Formula & System & Functional & Remark & Result \\
\hline
beta-Si3N4 & Si_{i} center, charge -2, Cs symmetry & HSE06 at r2SCAN's lattice & - & shortest Si–N bond length at the defect 2.207 Å \\
α-cristobalite SiO2(101) with 4.9 single silanols per nm² & Si atom (in C6H16NSi; bonded to N and 2 C, and to O of the surface) of the adsorbed product of the step O-H* + SiMe3(NEt2) → O-SiMe2(NEt2)* + CH4, coverage 0.61 per nm² & r2SCAN+rVV10 & the product may have lower forms & length of the Si–N bond 1.77 Å; shortest Si–C bond length 1.85 Å; max. Si-C bond distance 1.86 Å; interatomic distance of the Si-O bond (adsorbate to substrate) 1.64 Å; height relative to the topmost heavy atom of the surface before adsorption 1.6 Å \\